Computed values

When ZnCa$_{3}$O (130) in No. 74 is calculated with r²SCAN, the work function is 2.67 eV.

When the (11-26) surface of Mg3Rh4Cd in R-3m is calculated with r²SCAN, the work function is 4.02 eV.

When Mg$_{2}$BiAg$_{3}$O$_{6}$ (11$\bar{2}$0) in No. 167 is calculated with r²SCAN, the work function is 5.44 eV.

We ran r²SCAN on L12 AlCu$_{3}$ (221) and found that its work function is 4.64 eV.

We ran r2SCAN+rVV10 on the (10-1) surface of InSn2S4 in C2/m and found that its work function is 5.27 eV.

We ran r²SCAN on the (101) surface of HfTi4N4 in C2/m and found that its work function is 3.01 eV.

When Pd$_{3}$MnGe$_{2}$ (001) in No. 62 is calculated with r²SCAN, the work function is 4.87 eV.

When ZrSc$_{3}$N$_{3}$ (100) in No. 217 is calculated with r²SCAN, the work function is 2.97 eV.

We ran r²SCAN on the (104) surface of Ti5Ru3 in P4/mmm and found that its work function is 4.57 eV.

We ran r²SCAN on InLaO (201) in No. 129 and found that its work function is 2.63 eV.

When Rh$_{4}$Mg$_{3}$Sb (01$\bar{1}$8) in No. 166 is calculated with r²SCAN, the work function is 4.36 eV.

We ran r²SCAN on the (110) surface of Pd3Te2 in Cmcm and found that its work function is 4.81 eV.

We ran r²SCAN on the (105) surface of ErRh2Si2 in I4/mmm and found that its work function is 4.00 eV.

We ran r²SCAN on the (6-4-21) surface of V6Mo in R-3 and found that its work function is 3.78 eV.

We ran r²SCAN on the (116) surface of Sr2Pd4As3 in I-4m2 and found that its work function is 3.75 eV.

When the (131) surface of Y6P5 in C2/m is calculated with r²SCAN, the work function is 3.32 eV.